sodium indium selenide NaInSe$_2$ in R$\bar{3}$m by HSE06 -> computed band-gap energy 1.8 eV